First-principles data

[PBEsol] Al2AsSb (P4/mmm), at 2 GPa (remark: doubtful): average v_F = 6.346 10⁵ m/s